DFT results

Q: What does GGA-PBEsol give for VMo3C2 (space group Pc, no. 7) (ε_biax = -2% in the (001) plane)?
A: The largest Mo–ligand distance in the first coordination shell is 2.107 Å and the strain perpendicular to the (001) plane is 1.747 %.

Q: What does GGA-PBEsol give for NbWMo3 (space group Fmm2, no. 42) (ε_biax = +2% in the (001) plane)?
A: The largest Mo–ligand distance in the first coordination shell is 3.221 Å and the strain perpendicular to the (001) plane is -1.835 %.